At the PBEsol ΔSCF on r²SCAN+rVV10 geometries level, an Al atom (in AlCl2; bonded to 2 Cl, and to 3 O of the surface) of the adsorbed product of the step O-H* + AlCl3 → O-AlCl2* + HCl on hydroxylated α-Al2O3(0001) slab carrying 15.3 bridging OH groups per square nanometer of surface (surface coverage 0.73 nm⁻²) (remark: its lab check passed, but had no case like this; the product may have lower forms) shows an Al 2p3/2 CLS relative to the substrate component of 1.15 eV. At the r²SCAN ΔSCF on r²SCAN+rVV10 geometries level, a surface Al atom (bonded to 6 Ni and 3 Al, and to O of the adsorbate; 0.1 Å above the adsorbate-free surface's top heavy atom; one of 3 alike) beside reacted O3 (split into 3 × O (on Al and Ni)) on pristine NiAl(110) (surface coverage 1.08 nm⁻²) (remark: its lab check passed, but had no case like this; other products may be lower) shows an Al 2p3/2 CLS relative to the substrate component of 0.29 eV, an initial-state term of ΔEB(Al 2p3/2) relative to the substrate line of 0.29 eV and an Al 2p3/2 XPS shift due to final-state effects, measured from the substrate's own peak of 0.00 eV. According to PBEsol ΔSCF on r²SCAN+rVV10 geometries, a surface Al atom (bonded to 6 Ru and 3 Al, and to Cl of the adsorbate; level with the adsorbate-free surface's top heavy atom; one of 2 alike) beside reacted WCl5 (split into Cl3W (on Al and Ru) and 2 × Cl (on Al and Ru)) on pristine RuAl(110) (surface coverage 1.00 nm⁻²) (remark: its lab check passed, but had no case like this; other products may be lower) has an Al 2p3/2 CLS relative to the substrate component of 0.62 eV. At the PBEsol ΔSCF on r²SCAN+rVV10 geometries level, a surface Al atom (bonded to 4 N, and to Al of the adsorbate; 1.1 Å below the adsorbate-free surface's top heavy atom) beside reacted AlCl3 (split into AlCl2 (on Al and N) and Cl (on Al)) on bare AlN(10-10) (coverage 1.08 per nm²) (remark: its lab check passed, but had no case like this; other products may be lower) shows an Al 2p3/2 CLS relative to the substrate component of 0.26 eV.